Relaxed structures from a DFT study of the reaction O-VO(OiPr)2* + H2O + H2O → O-VO(OH)(OiPr)* + iPrOH + H2O (co-reactant's ligand exchange; following O-H* + VO(OiPr)3 → O-VO(OiPr)2* + iPrOH; the grafted V is bonded to one O of the surface) on α-cristobalite SiO2(101) with 4.9 single silanols per nm²

They can include metastable forms and reference structures, such as a clean host or a free molecule. Learned potentials proposed many of the starting structures, and made any amorphous part.

A slab (C3H23O67Si32V), relaxed in r2SCAN+rVV10 with the first 40 atoms held:
126
Lattice="12.8567 0 0 -2.0524 12.6918 0 0 0 25" pbc="T T F"
H 7.08 2.814 6
H 3.353 5.987 6
H -0.375 9.16 6
H 8.755 12.333 6
H 1.73 0.184 6.474
H 10.859 3.357 6.474
H 7.132 6.53 6.474
H 3.405 9.703 6.474
O 5.86 1.102 7.332
O 2.133 4.275 7.332
O 11.262 7.448 7.332
O 7.535 10.621 7.332
Si 6.589 2.542 7.355
Si 2.862 5.715 7.355
Si -0.866 8.888 7.355
Si 8.264 12.061 7.355
Si 2.254 0.295 7.843
O 9.267 0.518 7.774
Si 11.383 3.467 7.843
O 5.539 3.691 7.774
Si 7.656 6.64 7.843
O 1.812 6.864 7.774
Si 3.929 9.813 7.843
O 10.941 10.037 7.774
O 0 2.816 7.898
O 9.129 5.989 7.898
O 5.402 9.162 7.898
O 1.675 12.335 7.898
Si 5.232 0.017 8.345
O 2.383 1.84 8.29
Si 1.505 3.19 8.345
O 11.512 5.013 8.29
Si 10.634 6.363 8.345
O 7.785 8.186 8.29
Si 6.907 9.536 8.345
O 4.058 11.358 8.29
O 7.806 2.577 8.414
O 4.078 5.75 8.414
O 0.351 8.923 8.414
O 9.481 12.096 8.414
Si 5.382 4.897 8.843
Si 1.648 8.063 8.85
Si 10.773 11.238 8.84
Si 9.104 1.716 8.854
O 10.408 2.672 8.863
O 6.682 5.852 8.863
O 2.95 9.021 8.865
O -0.773 12.186 8.868
O 5.236 0.64 9.841
O 1.551 3.787 9.847
O 10.668 7.011 9.822
O 6.951 10.182 9.822
O 8.911 1.126 10.345
O 5.217 4.325 10.341
O 1.453 7.465 10.338
O 10.508 10.644 10.314
O 5.544 8.51 11.249
Si 4.676 0.384 11.332
O 0.185 2.084 11.311
Si 0.941 3.51 11.313
O 9.386 5.26 11.267
Si 10.083 6.717 11.295
Si 6.357 9.909 11.293
O 1.863 11.647 11.34
O -0.09 4.695 11.676
O 9.018 7.859 11.695
O 5.341 11.095 11.694
O 3.655 1.565 11.76
Si 5.799 4.539 11.835
Si 2.015 7.617 11.848
O -0.257 10.102 11.789
Si -1.73 10.769 11.795
Si 9.484 1.28 11.854
O 10.953 0.621 11.973
O 7.257 3.882 12.006
O 3.498 7 11.978
O 5.911 6.094 12.247
O -1.565 12.312 12.25
O 9.632 2.837 12.255
Si 5.016 7.433 12.338
O 2.126 9.178 12.266
Si 1.22 10.512 12.291
O 5.879 0.424 12.406
Si 12.478 0.985 12.364
O 2.121 3.551 12.428
Si 8.797 4.215 12.361
O 11.292 6.771 12.369
O 7.546 9.888 12.384
Si 3.494 2.796 12.799
O 4.769 3.772 12.812
Si -0.291 5.868 12.776
O 1.021 6.813 12.839
Si 8.854 9.033 12.806
O 10.165 9.982 12.822
Si 5.127 12.238 12.819
O 8.472 0.518 12.858
O 5.206 8.016 13.842
O 1.13 11.065 13.803
O -0.235 1.596 13.86
O 8.885 4.843 13.851
H 4.938 8.921 14.037
H 9.763 5.002 14.217
O -0.66 5.217 14.221
O 4.862 11.501 14.236
O 8.712 8.452 14.308
O 3.35 2.291 14.354
H -0.278 4.359 14.431
H 0.267 1.057 14.494
H 7.921 7.94 14.501
H -0.346 8.917 14.522
H 4.182 2.142 14.816
H 4.175 11.851 14.824
H 2.288 1.225 15.098
H 11.02 10.833 15.234
O 1.849 0.376 15.353
V 1.017 11.782 15.404
C -0.326 8.541 15.546
H -1.119 7.796 15.639
H 0.632 8.054 15.727
O 2.449 12.396 15.767
H 10.154 9.759 16.317
C 11.012 10.431 16.25
C -0.571 9.662 16.536
O 0.576 10.555 16.554
H 10.881 11.251 16.955
H -0.597 9.26 17.553

A slab (C3H23O67Si32V), relaxed in r2SCAN+rVV10 with the first 40 atoms held:
126
Lattice="12.8567 0 0 -2.0524 12.6918 0 0 0 25" pbc="T T F"
H 7.08 2.814 6
H 3.353 5.987 6
H -0.375 9.16 6
H 8.755 12.333 6
H 1.73 0.184 6.474
H 10.859 3.357 6.474
H 7.132 6.53 6.474
H 3.405 9.703 6.474
O 5.86 1.102 7.332
O 2.133 4.275 7.332
O 11.262 7.448 7.332
O 7.535 10.621 7.332
Si 6.589 2.542 7.355
Si 2.862 5.715 7.355
Si -0.866 8.888 7.355
Si 8.264 12.061 7.355
Si 2.254 0.294 7.843
O 9.266 0.518 7.774
Si 11.383 3.467 7.843
O 5.539 3.691 7.774
Si 7.656 6.64 7.843
O 1.812 6.864 7.774
Si 3.929 9.813 7.843
O 10.942 10.037 7.774
O 0 2.816 7.898
O 9.129 5.989 7.898
O 5.402 9.162 7.898
O 1.675 12.335 7.898
Si 5.232 0.017 8.345
O 2.383 1.84 8.29
Si 1.505 3.19 8.345
O 11.512 5.013 8.29
Si 10.634 6.363 8.345
O 7.785 8.186 8.29
Si 6.907 9.536 8.345
O 4.058 11.358 8.29
O 7.806 2.577 8.414
O 4.078 5.75 8.414
O 0.351 8.923 8.414
O 9.48 12.096 8.414
Si 10.771 11.236 8.846
Si 9.109 1.721 8.85
O 10.409 2.678 8.863
Si 5.378 4.892 8.853
O 6.68 5.848 8.863
Si 1.65 8.064 8.854
O 2.952 9.021 8.865
O -0.774 12.183 8.868
O 5.261 0.642 9.836
O 1.536 3.818 9.831
O 10.685 7.012 9.818
O 6.914 10.174 9.83
O 10.484 10.654 10.322
O 8.948 1.149 10.351
O 5.198 4.313 10.351
O 1.46 7.487 10.353
O 0.155 2.097 11.25
O 9.253 5.303 11.19
O 1.786 11.644 11.23
Si 4.623 0.371 11.293
Si 0.906 3.532 11.284
Si 10.024 6.726 11.253
O 5.521 8.481 11.261
Si 6.298 9.901 11.295
O -0.133 4.716 11.648
O 8.985 7.906 11.606
O 3.609 1.566 11.674
O 5.281 11.088 11.703
Si 11.054 10.796 11.825
Si 9.453 1.357 11.877
Si 5.703 4.506 11.879
Si 1.953 7.668 11.886
O -0.334 10.129 11.859
O 10.916 0.727 12.12
O 7.184 3.901 12.092
O 3.43 7.066 12.099
O 9.578 2.921 12.263
Si 8.726 4.287 12.343
O 5.811 6.067 12.275
O 2.043 9.23 12.297
Si 1.158 10.577 12.271
O -1.636 12.344 12.252
O 5.785 0.359 12.418
Si 12.474 1.052 12.376
O 2.073 3.561 12.403
O 11.183 6.734 12.381
Si 4.971 7.442 12.385
O 7.485 9.912 12.392
O 8.386 0.606 12.823
Si 3.398 2.719 12.8
O 4.681 3.704 12.839
Si -0.359 5.872 12.759
O 0.917 6.861 12.835
Si 8.783 9.025 12.759
O 10.072 10.002 12.837
Si 5.098 12.263 12.802
O 1.125 11.285 13.726
O -0.149 1.707 13.849
O 8.932 5.009 13.794
O 5.127 8.11 13.855
H 0.755 1.667 14.19
H 9.829 4.955 14.153
O -0.724 5.201 14.2
H 8.7 7.363 14.246
H 6.02 8.175 14.216
O 8.468 8.297 14.18
O 3.057 2.091 14.252
O 4.971 11.698 14.32
H -0.299 4.365 14.418
H 4.599 10.819 14.473
H 3.701 1.528 14.718
H 0.259 8.637 15.176
H -1.332 9.42 15.312
H 5.598 0.113 15.444
V 1.786 11.276 15.368
O 2.841 10.103 15.472
O 4.643 0.163 15.626
C -0.55 8.895 15.864
H -0.966 7.963 16.252
O 0.484 10.987 16.48
C -0.04 9.751 17.009
H 0.791 9.246 17.514
H 10.913 10.621 17.499
C -1.121 10.114 18.006
H 11.348 9.21 18.477
H -0.727 10.77 18.781

A slab (C3H23O67Si32V), relaxed in r2SCAN+rVV10 with the first 40 atoms held:
126
Lattice="12.8567 0 0 -2.0524 12.6918 0 0 0 25" pbc="T T F"
H 7.08 2.814 6
H 3.353 5.987 6
H -0.375 9.16 6
H 8.755 12.333 6
H 1.73 0.184 6.474
H 10.859 3.357 6.474
H 7.132 6.53 6.474
H 3.405 9.703 6.474
O 5.86 1.102 7.332
O 2.133 4.275 7.332
O 11.262 7.448 7.332
O 7.535 10.621 7.332
Si 6.589 2.542 7.355
Si 2.862 5.715 7.355
Si -0.866 8.888 7.355
Si 8.264 12.061 7.355
Si 2.254 0.294 7.843
O 9.266 0.518 7.774
Si 11.383 3.467 7.843
O 5.539 3.691 7.774
Si 7.656 6.64 7.843
O 1.812 6.864 7.774
Si 3.929 9.813 7.843
O 10.942 10.037 7.774
O 0 2.816 7.898
O 9.129 5.989 7.898
O 5.402 9.162 7.898
O 1.675 12.335 7.898
Si 5.232 0.017 8.345
O 2.383 1.84 8.29
Si 1.505 3.19 8.345
O 11.512 5.013 8.29
Si 10.634 6.363 8.345
O 7.785 8.186 8.29
Si 6.907 9.536 8.345
O 4.058 11.358 8.29
O 7.806 2.577 8.414
O 4.078 5.75 8.414
O 0.351 8.923 8.414
O 9.48 12.096 8.414
Si 9.103 1.718 8.849
Si 5.382 4.896 8.847
Si 10.774 11.237 8.849
O 10.409 2.671 8.865
O 6.682 5.852 8.863
Si 1.65 8.065 8.856
O 2.953 9.021 8.863
O -0.775 12.188 8.867
O 5.241 0.626 9.846
O 1.527 3.789 9.844
O 10.676 7.015 9.818
O 6.95 10.191 9.814
O 8.882 1.145 10.34
O 5.221 4.328 10.349
O 10.524 10.656 10.334
O 1.468 7.495 10.358
O 9.3 5.291 11.22
O 5.489 8.517 11.196
Si 4.623 0.392 11.32
O 0.109 2.138 11.338
Si 0.897 3.55 11.308
Si 10.031 6.734 11.263
Si 6.283 9.927 11.252
O 1.746 11.69 11.315
O -0.118 4.762 11.64
O 8.972 7.899 11.616
O 5.265 11.127 11.597
O 3.644 1.627 11.692
Si 9.416 1.318 11.857
Si 5.744 4.565 11.864
Si 1.961 7.692 11.891
Si 11.052 10.803 11.854
O 10.878 0.653 12
O -0.334 10.155 11.966
O 7.207 3.935 12.105
O 3.442 7.087 12.106
O 5.853 6.13 12.237
O 9.574 2.876 12.258
Si 4.983 7.486 12.345
O 2.06 9.254 12.292
O -1.663 12.354 12.291
O 5.794 0.378 12.436
Si 12.399 1.037 12.385
O 2.075 3.589 12.418
Si 8.763 4.266 12.361
O 11.197 6.774 12.384
O 7.445 9.918 12.374
Si 1.167 10.597 12.365
Si 8.745 9.036 12.749
O 8.376 0.567 12.837
Si 3.437 2.804 12.785
O 4.698 3.807 12.829
Si -0.349 5.907 12.763
O 0.932 6.886 12.845
O 10.034 10.01 12.832
Si 5.082 12.223 12.778
O 8.983 4.953 13.823
O 5.18 8.195 13.801
O 1.218 11.232 13.842
O 12.539 1.679 13.872
H 6.083 8.196 14.149
H 9.89 4.927 14.161
O -0.726 5.216 14.19
O 8.372 8.333 14.17
H 4.835 10.533 14.209
O 4.95 11.491 14.217
O 3.215 2.215 14.284
H 8.738 7.458 14.34
H -0.261 4.41 14.434
H -0.045 1.075 14.577
H 3.968 1.802 14.741
H 1.938 1.154 15.018
H 6.797 1.38 15.305
V 1.016 11.969 15.448
O 1.636 0.338 15.479
O 4.469 0.287 15.769
C 6.435 1.5 16.326
H 5.888 2.443 16.404
O 0.85 10.86 16.551
H 4.048 12.093 16.619
C 5.549 0.339 16.726
H 7.301 1.553 16.988
C 4.979 0.471 18.122
H 4.416 1.402 18.215
H 2.267 12.327 18.354
H 5.789 0.484 18.853
